[optB88-vdW//rev-vdW-DF2] AlH(CH₃)Cl adsorbed on Al-terminated γ-TiAl(110) (remark: the same calculation in rev-vdW-DF2 missed its lab check on binding energies): free energy of adsorption with harmonic vibrational contributions at 200 °C and 10 Pa = -0.42 eV, free energy of adsorption with harmonic vibrational contributions at 300 °C and 10 Pa = -0.14 eV, free energy of adsorption with harmonic vibrational contributions at 400 °C and 10 Pa = 0.12 eV
[RPBE//rev-vdW-DF2] adsorbed acacH on Mo(321), Hacac: acetylacetone (enol) (remark: the same calculation in rev-vdW-DF2 missed its lab check on binding energies): free energy of adsorption with harmonic vibrational contributions at 200 °C and 10 Pa = 0.04 eV, free energy of adsorption with harmonic vibrational contributions at 300 °C and 10 Pa = 0.34 eV, free energy of adsorption with harmonic vibrational contributions at 400 °C and 10 Pa = 0.63 eV
[rev-vdW-DF2] Al(C₂H₅)F₂ adspecies on the Al termination of Al₃Ti(110) (remark: this method missed its lab check on binding energies): free energy of adsorption with harmonic vibrational contributions at 200 °C and 10 Pa = -0.55 eV, free energy of adsorption with harmonic vibrational contributions at 300 °C and 10 Pa = -0.27 eV, free energy of adsorption with harmonic vibrational contributions at 400 °C and 10 Pa = 0.01 eV
[rev-vdW-DF2] HCHO on Rh(111) (remark: this method missed its lab check on binding energies): free energy of adsorption with harmonic vibrational contributions at 200 °C and 10 Pa = 0.17 eV, free energy of adsorption with harmonic vibrational contributions at 300 °C and 10 Pa = 0.43 eV, free energy of adsorption with harmonic vibrational contributions at 400 °C and 10 Pa = 0.69 eV
[r²SCAN+rVV10//rev-vdW-DF2] TiCl4 adsorbed on Si-terminated C49-TiSi2(021) (axes a < c < b) (remark: the same calculation in rev-vdW-DF2 missed its lab check on binding energies): free energy of adsorption with harmonic vibrational contributions at 200 °C and 10 Pa = 0.73 eV, free energy of adsorption with harmonic vibrational contributions at 300 °C and 10 Pa = 0.95 eV, free energy of adsorption with harmonic vibrational contributions at 400 °C and 10 Pa = 1.18 eV
[optB88-vdW//rev-vdW-DF2] AlCl on Co(0001) (remark: the same calculation in rev-vdW-DF2 missed its lab check on binding energies): free energy of adsorption with harmonic vibrational contributions at 200 °C and 10 Pa = -1.47 eV, free energy of adsorption with harmonic vibrational contributions at 300 °C and 10 Pa = -1.24 eV, free energy of adsorption with harmonic vibrational contributions at 400 °C and 10 Pa = -1.02 eV
[RPBE//rev-vdW-DF2] C₂H₂ on Ir(211) (remark: the same calculation in rev-vdW-DF2 missed its lab check on binding energies): free energy of adsorption with harmonic vibrational contributions at 200 °C and 10 Pa = -1.26 eV, free energy of adsorption with harmonic vibrational contributions at 300 °C and 10 Pa = -1.00 eV, free energy of adsorption with harmonic vibrational contributions at 400 °C and 10 Pa = -0.74 eV
[rev-vdW-DF2] ScBr₃ adsorbed on the Al/Sc termination of Al₃Sc(111) (remark: this method missed its lab check on binding energies): free energy of adsorption with harmonic vibrational contributions at 200 °C and 10 Pa = -1.82 eV, free energy of adsorption with harmonic vibrational contributions at 300 °C and 10 Pa = -1.55 eV, free energy of adsorption with harmonic vibrational contributions at 400 °C and 10 Pa = -1.28 eV
[r²SCAN+rVV10//rev-vdW-DF2] adsorbed Si₂H₆ on the silicon-terminated (210) surface of TiSi (indexed with b < c < a) (remark: the same calculation in rev-vdW-DF2 missed its lab check on binding energies; an adsorbate has partly split): free energy of adsorption with harmonic vibrational contributions at 200 °C and 10 Pa = -0.64 eV, free energy of adsorption with harmonic vibrational contributions at 300 °C and 10 Pa = -0.36 eV, free energy of adsorption with harmonic vibrational contributions at 400 °C and 10 Pa = -0.08 eV
[r²SCAN+rVV10//rev-vdW-DF2] cyclic adsorbate cyclo[CH(CH₂CH₃)CH₂CH₂CH₂CH₂] on a Ru(10-15) slab (remark: the same calculation in rev-vdW-DF2 missed its lab check on binding energies): free energy of adsorption with harmonic vibrational contributions at 200 °C and 10 Pa = -0.14 eV, free energy of adsorption with harmonic vibrational contributions at 300 °C and 10 Pa = 0.13 eV, free energy of adsorption with harmonic vibrational contributions at 400 °C and 10 Pa = 0.39 eV
[r²SCAN+rVV10//rev-vdW-DF2] chd adsorbed on Si-terminated Mo5Si3(110), chd: 1,3-cyclohexadiene (remark: the same calculation in rev-vdW-DF2 missed its lab check on binding energies): free energy of adsorption with harmonic vibrational contributions at 200 °C and 10 Pa = -0.60 eV, free energy of adsorption with harmonic vibrational contributions at 300 °C and 10 Pa = -0.31 eV, free energy of adsorption with harmonic vibrational contributions at 400 °C and 10 Pa = -0.02 eV
[rev-vdW-DF2] SiF₃CH₃ adspecies on the Si termination of Mo₃Si(110) (remark: this method missed its lab check on binding energies): free energy of adsorption with harmonic vibrational contributions at 200 °C and 10 Pa = 0.82 eV, free energy of adsorption with harmonic vibrational contributions at 300 °C and 10 Pa = 1.05 eV, free energy of adsorption with harmonic vibrational contributions at 400 °C and 10 Pa = 1.27 eV
[optB88-vdW//rev-vdW-DF2] cyclo-CH₂CH₂CH₂CH₂CH₂CH₂_ads at the N/Ti-terminated TiN(100) surface (remark: the same calculation in rev-vdW-DF2 missed its lab check on binding energies): free energy of adsorption with harmonic vibrational contributions at 200 °C and 10 Pa = 0.49 eV, free energy of adsorption with harmonic vibrational contributions at 300 °C and 10 Pa = 0.70 eV, free energy of adsorption with harmonic vibrational contributions at 400 °C and 10 Pa = 0.92 eV
[r²SCAN+rVV10//rev-vdW-DF2] SiH₃N(C(CH₃)(NCH(CH₃)₂))(CH(CH₃)₂)/NiSi₂(111) (Si-terminated) (remark: the same calculation in rev-vdW-DF2 missed its lab check on binding energies): free energy of adsorption with harmonic vibrational contributions at 200 °C and 10 Pa = 0.73 eV, free energy of adsorption with harmonic vibrational contributions at 300 °C and 10 Pa = 1.02 eV, free energy of adsorption with harmonic vibrational contributions at 400 °C and 10 Pa = 1.30 eV
[optB88-vdW//rev-vdW-DF2] AlH₂(N(CH₃)₂)/NiAl(110) (Al/Ni termination) (remark: the same calculation in rev-vdW-DF2 missed its lab check on binding energies): free energy of adsorption with harmonic vibrational contributions at 200 °C and 10 Pa = -0.95 eV, free energy of adsorption with harmonic vibrational contributions at 300 °C and 10 Pa = -0.67 eV, free energy of adsorption with harmonic vibrational contributions at 400 °C and 10 Pa = -0.40 eV
[rev-vdW-DF2] N2 adsorbed on Al/Rh-terminated RhAl(110) (remark: this method missed its lab check on binding energies): free energy of adsorption with harmonic vibrational contributions at 200 °C and 10 Pa = 0.54 eV, free energy of adsorption with harmonic vibrational contributions at 300 °C and 10 Pa = 0.76 eV, free energy of adsorption with harmonic vibrational contributions at 400 °C and 10 Pa = 0.97 eV
[r²SCAN+rVV10//rev-vdW-DF2] Al(N(CH₃)₂)2F adsorbate on the (110) face of CoAl terminated by aluminum and cobalt (remark: the same calculation in rev-vdW-DF2 missed its lab check on binding energies; the slab's lower magnetic state isn't used): free energy of adsorption with harmonic vibrational contributions at 200 °C and 10 Pa = -1.14 eV, free energy of adsorption with harmonic vibrational contributions at 300 °C and 10 Pa = -0.83 eV, free energy of adsorption with harmonic vibrational contributions at 400 °C and 10 Pa = -0.52 eV
[r²SCAN+rVV10//rev-vdW-DF2] H₂O₂ on Ni(111) (remark: the same calculation in rev-vdW-DF2 missed its lab check on binding energies): free energy of adsorption with harmonic vibrational contributions at 200 °C and 10 Pa = 0.37 eV, free energy of adsorption with harmonic vibrational contributions at 300 °C and 10 Pa = 0.59 eV, free energy of adsorption with harmonic vibrational contributions at 400 °C and 10 Pa = 0.81 eV
[rev-vdW-DF2] atomic F adsorbed on W(110) (remark: this method missed its lab check on binding energies): free energy of adsorption with harmonic vibrational contributions at 200 °C and 10 Pa = -4.08 eV, free energy of adsorption with harmonic vibrational contributions at 300 °C and 10 Pa = -3.87 eV, free energy of adsorption with harmonic vibrational contributions at 400 °C and 10 Pa = -3.67 eV
[optB88-vdW//rev-vdW-DF2] CH₃CHCH₂ adsorbed on the Hf/N termination of HfN(100) (remark: the same calculation in rev-vdW-DF2 missed its lab check on binding energies; the program warned about an electronic state): free energy of adsorption with harmonic vibrational contributions at 200 °C and 10 Pa = 0.12 eV, free energy of adsorption with harmonic vibrational contributions at 300 °C and 10 Pa = 0.38 eV, free energy of adsorption with harmonic vibrational contributions at 400 °C and 10 Pa = 0.65 eV
[rev-vdW-DF2] adsorbed WI₃ on Si-terminated tetragonal WSi₂(112) (remark: this method missed its lab check on binding energies): free energy of adsorption with harmonic vibrational contributions at 200 °C and 10 Pa = -4.58 eV, free energy of adsorption with harmonic vibrational contributions at 300 °C and 10 Pa = -4.28 eV, free energy of adsorption with harmonic vibrational contributions at 400 °C and 10 Pa = -3.98 eV
[optB88-vdW//rev-vdW-DF2] adsorbed SiFI₃ on the Mo–Si-terminated t-MoSi₂(110) surface (t = tetragonal) (remark: the same calculation in rev-vdW-DF2 missed its lab check on binding energies): free energy of adsorption with harmonic vibrational contributions at 200 °C and 10 Pa = -1.77 eV, free energy of adsorption with harmonic vibrational contributions at 300 °C and 10 Pa = -1.50 eV, free energy of adsorption with harmonic vibrational contributions at 400 °C and 10 Pa = -1.23 eV
[r²SCAN+rVV10//rev-vdW-DF2] HCHO on the Ni/Si-terminated NiSi(010) surface (b < a < c setting) (remark: the same calculation in rev-vdW-DF2 missed its lab check on binding energies): free energy of adsorption with harmonic vibrational contributions at 200 °C and 10 Pa = -1.44 eV, free energy of adsorption with harmonic vibrational contributions at 300 °C and 10 Pa = -1.18 eV, free energy of adsorption with harmonic vibrational contributions at 400 °C and 10 Pa = -0.92 eV
[optB88-vdW//rev-vdW-DF2] adsorbed HfI₃ on the silicon-terminated (210) surface of HfSi (indexed with b < c < a) (remark: the same calculation in rev-vdW-DF2 missed its lab check on binding energies): free energy of adsorption with harmonic vibrational contributions at 200 °C and 10 Pa = -2.94 eV, free energy of adsorption with harmonic vibrational contributions at 300 °C and 10 Pa = -2.66 eV, free energy of adsorption with harmonic vibrational contributions at 400 °C and 10 Pa = -2.37 eV